{"formula": "half-Heusler PrNiBi", "xc": "DFT (r2SCAN)", "shear modulus [GPa]": 45, "Young's modulus [GPa]": 114}
{"formula": "CrTiBr6", "sg": "No. 163", "xc": "r²SCAN+rVV10", "magnetic moment [μB per atom]": 0.00}